At the PBE0-D3(BJ)//ωB97X-D3(BJ) level, the gas-phase ion-pair formation e⁻ + SFBr → SF⁺ + Br⁻ + e⁻ (remark: not checked against measurements) shows an E_th (thermochemical, 0 K) of 9.19 eV. At the rev-vdW-DF2 level, 1/2 Nb₂Br₁₀(s) → NbBr₅(g) (1 formula unit per primitive cell of the P1̄ molecular crystal) (remark: this method missed its lab check on differences between like compounds; probably too high, as the crystal has no thermal expansion or disorder) shows a ΔS_sub(298 K, 1 bar) of 193 J/(mol K). At the DFT-PBEsol level, wz-GaN:Zn,Si with 4.17% Zn and 4.17% Si as percentages of all cation sites (σ = 0, monodomain, single SQS configuration, Ga₄₄Zn₂Si₂N₄₈) (remark: the same calculation in r2SCAN+rVV10 missed its lab check) shows a piezoelectric strain constant d33 of 2.7 pm/V, a piezoelectric strain constant d31 of -1.4 pm/V, a piezoelectric strain constant d15 of -3.2 pm/V and a clamped-film piezoelectric coefficient d33,f along c of 1.96 pm/V. According to rev-vdW-DF2, a layer of adsorbed C5H5 on a Mo(111) slab (slab cell with a surface area of 1.55 nm²) (remark: lies above a mixture of thinner and denser layers in rev-vdW-DF2) has a work function at an adsorbate density of 3.2 nm⁻² of 3.52 eV and a mean Bader partial charge summed over each adsorbate, at 3.2 adsorbates per square nanometer of -0.86 e. According to ωB97X-D3(BJ), gaseous HCO (name: formyl radical) has a C–O distance of 1.172 Å, a C–H distance of 1.124 Å and a θ(H–C–O) of 124 deg. According to HSE06 (relaxed in HSE06), interstitial hydrogen in amorphous indium gallium zinc oxide (In:Ga:Zn = 1:2:1) (mean over samples) (remark: a learned potential made the glass; not checked against measurements; the RPA puts such levels lower in energy) has a depth of the (+1/-1) level below the conduction band edge with each charge state at its most stable site and only the hydride counted at -1 of -0.62 eV and a (+1/-1) charge transition level below the conduction band minimum, between the most stable site of each charge state of -0.40 eV. According to HISS, N on O's site in InGaZnO4 (space group P2/m) (with its cations ordered, on the O site with 2 Ga + 2 Zn neighbours at a mean 1.99 Å, net spin 1 μB at charge +2 and 2 μB at charge +1, in a metastable form at charge +1) (remark: one charge is never the lowest (negative U); such values missed their lab check) has a vertical optical ionization energy, electron to the conduction band, initial charge state +1 of 1.45 eV and a vertical emission energy for recombination of a valence band hole with the defect in charge state +1 of 2.59 eV. At the transition-state theory on rev-vdW-DF2//r2SCAN+rVV10 (no better than guessing on published processes) level, the initial uptake of MoO2Cl2 after the inhibitor (dimethylamino)trimethylsilane (100 Pa; a layer with a one-molecule gap in each cell wherever it stays) on pristine Mo(110) against a β-Si₃N₄(0001) surface carrying 6.0 OH and 6.0 NH groups per nm² (precursor supplied at 10 Pa) (remark: this method missed its lab check on sticking probabilities; first steps on ideal surfaces, not a film's selectivity; the slab has a lower form; this approach missed its lab check on selectivity; uptake on Mo(110) may be too high; uptake on hydroxylated Si3N4 may be too high) shows a lg of the uptake rate on Mo(110) relative to that on hydroxylated Si₃N₄, at 250 °C of 5.2, a lg of the uptake rate on Mo(110) relative to that on hydroxylated Si₃N₄, at 400 °C of 4.9 and a lg of the uptake rate on Mo(110) relative to that on hydroxylated Si₃N₄, at 550 °C of 4.7. According to scalar-relativistic CCSD(T), a single gas-phase pair of neutral Fe and Au atoms (lowest electronic state found, head-on collision, vs. center-of-mass energy) (remark: not checked against measurements) has an apsis of the collision at 1 eV of 1.889 Å, an apsis of the collision at 3 eV of 1.790 Å, an apsis of the collision at 10 eV of 1.605 Å, an apsis of the collision at 30 eV of 1.378 Å and an apsis of the collision at 100 eV of 1.101 Å. According to ωB97M-V//ωB97X-D3(BJ), the gas-phase dissociative ionization e⁻ + ZrBr4 → ZrBr3 + Br⁺ + 2 e⁻ (remark: not checked against measurements) has an E_th (thermochemical, 0 K) of 15.77 eV. According to B2GP-PLYP-D3(BJ)//ωB97X-D3(BJ), the gas-phase dissociation AlH2Me → AlH2 + CH3 (remark: not checked against measurements) has a 0 K bond dissociation energy of 3.43 eV. According to DFT-PBEsol, antipolar orthorhombic (Pbca) ZrO2 with Al on 6.25% of the cation sites, Gd on 6.25% of the cation sites and compensating vacancies on 3.12% of the O sites (stress-free, one quasi-random Zr28Al2Gd2O62 cell) (remark: not checked against measurements) has a shortest pseudocubic lattice parameter of 5.052 Å, a second-longest pseudocubic lattice parameter of 5.079 Å and a largest of the three pseudocubic cell lengths of 5.212 Å. According to DFT-PBEsol, the band of the twist of NH2 bonded to two Si (mixed with the Mo-N stretch of N bonded to Mo and Si; one mode per cell) at the reacting site before the step N-MoF5* + NH3 → N-MoF4(NH2)* + HF (earlier: MoF6 binds at N-H and loses F as HF; one surface proton had also moved) on β-Si₃N₄(0001) with surface densities of 6.0 nm⁻² for NH₂ and 6.0 nm⁻² for NH (1.5 nm² per periodic cell) (remark: not checked against measurements; rough, from few k-points) has an infrared intensity per cell, sum of the two in-plane polarizations of 180 km/mol. At the r2SCAN+rVV10 level, imidazole adsorbed on amorphous HfO2 with 6.7 OH per nm² (not dissociated, surface concentration 0.84E14 cm-2) (remark: not checked against measurements; one small patch, and a learned potential made the glass) shows an electronic adsorption energy ΔE_ads, exothermic negative of -1.52 eV. At the r2SCAN+rVV10 level, wurtzite GaN with Nd on 8.33% of the cation sites (stress-free, one quasi-random Ga44Nd4N48 cell) (remark: not checked against measurements) shows a low-frequency dielectric constant for E ⊥ c, clamped cell of 10.58 and an ε_∥(0) for E ∥ c at fixed strain of 11.91. According to PBEsol on HSE06 geometries, the carbon–fluorine complex (C(O)–Fᵢ) in α-quartz SiO₂ (charge 0, spin 1/2, about C1 symmetry, nucleus: F with 1 C at 1.36 Å, part of the defect, 1.36 Å from the atom with the most spin) (remark: in a test radical the isotropic part was over 25% off the all-electron value) has a ¹⁹F isotropic hfc constant of 59.0 MHz and a ¹⁹F dipolar hyperfine coupling T (A∥ = A_iso + 2T) of 247 MHz. At the r2SCAN+rVV10 level, the reaction Si2Cl6(g) → Si2Cl5* + Cl* (dissociative adsorption) at the two atoms of one dimer (bare Si and bare Si) on otherwise hydrogen-covered, 2×1-reconstructed (001) surface of silicon (A_cell = 2.36 nm²) shows a ΔZPE‡ relative to the adsorbed pre-reaction complex of -0.01 eV, a ZPE correction to the TS energy (relative to separated reactants) of 0.00 eV, a change in zero-point energy upon adsorption, before any reaction of 0.01 eV and a zero-point correction to the reaction energy (from the separated reactants to the product) of 0.04 eV. At the PBEsol on HSE06 geometries level, the vacancy–hydrogen complex (V(As)–Hᵢ) in zinc-blende GaAs (charge -1, spin 1/2, about C1 symmetry, nucleus: Ga with 1 H at 1.58 Å and 3 As at 2.44 to 2.47 Å, 3.92 Å from the atom with the most spin) (remark: this charge is never the stable one) shows a net spin within the atom's Voronoi cell of 0.013 electrons. At the rev-vdW-DF2 level, a single adsorbed sulfur atom on bare (0001)-oriented theta-TaN terminated by its tantalum plane shows a nearest-neighbour distance to Ta at the saddle point for the most facile hop of 2.39 Å, a z_TS − z_top(clean) for the lowest-barrier hop of 1.88 Å, an atoms-in-molecules (AIM) charge at the saddle point of the minimum-barrier hop of -0.99 e and a Hirshfeld spin moment (absolute value) of the diffusing adatom at the top of the lowest hopping barrier of 0.00 Bohr magnetons. At the DFT-HSE06 level, a vacancy of O next to a vacancy of Sn in rutile SnO2 (space group P42/mnm) (charge -1, spin 1/2, about C1 symmetry, nucleus: Sn with 6 O at 1.97 to 2.10 Å, 5.04 Å from the atom with the most spin) (remark: the isotropic part lacks core polarization) shows an isotropic ¹¹⁹Sn hyperfine coupling constant A_iso of 12.1 MHz and an A_dip(¹¹⁹Sn) (A∥ = A_iso + 2A_dip) of -0.85 MHz. At the DFT (LDA) level, rutile-phase TiO₂ containing 1 Al in place of Ti and 1 F in place of O per 8 formula units (lowest-energy ordering identified, epitaxial (110) film strained biaxially by +2%, P1, parent rutile axes with a ≤ b) (remark: the same calculation in r2SCAN+rVV10 missed its lab check; the cell is polar, so this may be a frozen ferroelectric's response; r2SCAN+rVV10 missed a lab check of how strain shifts anatase's soft mode; undoped rutile TiO2 comes out much too soft) shows a frequency of the a-polarised soft phonon of 54 cm-1, a soft-mode wavenumber along b of 54 cm-1, a soft-mode frequency along the c axis of 54 cm-1, a soft-mode fraction of the ionic dielectric constant along a of 0.49, a ratio of the soft-mode dielectric strength to the ionic permittivity along b of 0.41 and a fraction of the c-axis ionic permittivity due to the soft mode of 0.37. According to ωB97M-V/SMD//B3LYP-D4 with 12 explicit outer waters, the aqueous equilibrium [WO2(OH)2(H2O)2] + C2H5NO2 ⇌ [WO2(C2H4NO2)(OH)(H2O)] + 2 H2O (ligand, in any protonation state: glycinate) (remark: not checked against measurements, and ωB97M-V/SMD's mean absolute error on binding constants is 1.8 log units) has a log_10 K (25 °C) of 1.8 and a standard Gibbs energy of reaction (Δ_rG°) at 25 °C of -10.2 kJ/mol. According to r2SCAN + defect scattering theory, off-center Cl on Cu's site in CuAl2 (space group I4/mcm) (remark: not checked against measurements) has an orientationally averaged specific residual resistivity (dilute limit) of 13.6 μΩ cm per at.%, a Δρ_0,a/c in the dilute limit of 14.6 μΩ cm per at.% and a specific residual resistivity along the c axis (dilute limit) of 11.5 μΩ cm per at.%. At the DFT-r2SCAN level, InP (F-43m) with C on 3.12% of the P sites (6.1×10²⁰ cm⁻³) (periodic array of neutral dopants, at the undoped r2SCAN+rVV10 lattice, no spin-orbit coupling) (remark: the same calculation in HSE06 missed its lab check) shows a calculated energy gap change due to doping, between the band edges of host character of -0.111 eV.